Calculated properties

When a (110) film of Ba2AuSb (about 12 Å thick (on the ordered crystal's own axes), with Bi for the outermost Sb) is calculated with HSE06, the calculated lowest direct band-gap energy E_dir is 0.886 eV.
We ran MS-B86bl on a sheet of ordered In0.5Ga0.5Te (space group P-3m1, no. 164) (3 layers) and found that its calculated lowest direct band-gap energy E_dir is 0.925 eV.
When Ba2CaF6 (010) (space group Immm, no. 71) (8.9 Å film) is calculated with r2SCAN+SOC, the calculated lowest direct band-gap energy E_dir is 3.609 eV.
We ran HSE06 on a sheet of MgSnGe2O6 (space group R3, no. 146) (2 layers) and found that its calculated lowest direct band-gap energy E_dir is 4.503 eV.
We ran HISS on LaSbO4 (001) (space group C2/c, no. 15) (4.1 Å film) and found that its calculated lowest direct band-gap energy E_dir is 4.574 eV.
In experiments on YCuOSe (P4/nmm), the optical gap is 2.58 eV (tetragonal, powder, direct, diffuse reflection). When YCuOSe (space group P4/nmm, no. 129) is calculated with HSE06, the calculated lowest direct band-gap energy E_dir is 2.394 eV and the orientationally averaged effective hole mass (harmonic average) is 0.578 m_e.
We ran HSE12 on ordered FrBr0.4I0.6 (110) (space group C2/m, no. 12) (15.2 Å film) and found that its calculated lowest direct band-gap energy E_dir is 4.534 eV.
We ran r2SCAN on Hg3STe2 (010) (space group Cmc2_1, no. 36) (3.8 Å film) and found that its calculated lowest direct band-gap energy E_dir is 1.198 eV.
When a sheet of Ga6Te2Se3S (space group Cm, no. 8) (2 layers) is calculated with r2SCAN+D3(BJ), the calculated lowest direct band-gap energy E_dir is 1.866 eV.
We ran MGGAC on CaWO4 (010) (space group P2/c, no. 13) (17.3 Å film) and found that its calculated lowest direct band-gap energy E_dir is 4.293 eV.
When the (110) surface of Pb3Sn2SeTe4 (space group I4/mmm) (9.5 Å film) is calculated with optB88-vdW, the calculated lowest direct band-gap energy E_dir is 0.598 eV.
We ran HSE06 on K2AgAuS2 (space group C2/m, no. 12) and found that its calculated lowest direct band-gap energy E_dir is 3.341 eV.